Calculated properties

- ZnAl$_2$GeN$_4$ (I$\bar{4}$2m, no. 121), silver substitutional on zinc (AgZn), substituted fraction x = 1/5: OFR2 total magnetization of the cell 1 μB, largest on-site spin moment 0.237 μB
- Sr$_3$Bi$_2$S$_4$Te$_2$ (R$\bar{3}$m, no. 166), neutral bismuth-on-tellurium antisite (BiTe), supercell of 33 atoms: optB88-vdW (remark: doubtful: the moment doesn't fit the electron count, so bands are partly filled on this k-mesh) total magnetization of the cell 0.551 μB, largest on-site spin moment 0.128 μB
- BaOsTeO$_6$ (P312, no. 149), neutral neon interstitial (Ne$_\text{i}$), supercell of 27 atoms: PBEsol+SOC (remark: doubtful: the moment doesn't fit the electron count, so bands are partly filled on this k-mesh) total magnetization of the cell 5.484 μB, largest on-site spin moment 1.350 μB, largest absolute orbital contribution to an atom's magnetic moment 0.022 μB
- lithium scandium ruthenium oxide (LiSc$_2$RuO$_6$) (P2$_1$/c, no. 14), neutral missing oxygen atom (VO) (site 2 of 3), supercell of 40 atoms: vdW-DF2 (remark: not the ground state) total magnetization of the cell 8 μB, largest on-site spin moment 1.852 μB
- cubic K$_2$MnF$_6$, cesium substitutional on potassium (CsK), substituted fraction x = 1/8: r2SCAN+rVV10 total magnetization of the cell 12 μB, largest on-site spin moment 2.564 μB
- Ca-La-Au-Sn compound CaLaAuSn (F$\bar{4}$3m, no. 216), antimony substitutional on tin (SbSn), substituted fraction x = 1/8: DFT (PBEsol) (remark: doubtful) total magnetization of the cell 0.222 μB, largest on-site spin moment 0.009 μB
- vanadium oxide (VO$_3$) (C2/m, no. 12), fluorine substitutional on oxygen (F$_\text{O}$) (site 4 of 6), substituted fraction x = 1/24: rVV10 total magnetization of the cell 4.936 μB, largest on-site spin moment 0.624 μB
- tantalum oxide (Ta$_2$O$_5$) (Pmmn, no. 59), aluminum substitutional on tantalum (AlTa), 12.5% Al substitution: r2SCAN+rVV10 (remark: doubtful: the moment doesn't fit the electron count, so bands are partly filled on this k-mesh) total magnetization of the cell 1.738 μB, largest on-site spin moment 0.985 μB
- strontium tin sulfide (SrSnS$_3$) (R$\bar{3}$, no. 148), antimony substitutional on tin (SbSn), substituted fraction x = 1/6: r2SCAN meta-GGA total magnetization of the cell 1 μB, largest on-site spin moment 0.157 μB
- GaNbO4 (C2/m), Zn substituting for Ga, 16.7% Zn: r2SCAN+rVV10 total magnetization of the cell 1 μB, largest on-site spin moment 0.246 μB
- gallium aluminum arsenide (Ga$_7$AlAs$_8$) (R3, no. 146), silicon substitutional on gallium (SiGa) (site 3 of 3), substituted fraction x = 1/14: r2SCAN+D3(BJ) total magnetization of the cell 0.926 μB, largest on-site spin moment 0.094 μB
- AgBC$_4$N$_4$ (P$\bar{4}$3m, no. 215), cobalt substitutional on silver (CoAg), substituted fraction x = 1/4: DFT (PBEsol) total magnetization of the cell 2 μB, largest on-site spin moment 1.724 μB